* tetradymite-type Sb2SeTe2: r2SCAN+D3(BJ) (remark: doubtful: it includes the strain energy of another functional's geometry) E_form -0.19 eV per atom
* goethite (HFeO2) [Pnma], spins ferromagnetic: PBE E_form -1.06 eV per atom; vs measured: HFeO2 (goethite (α), Pnma): formation enthalpy = -559.3 kJ/mol (298 K)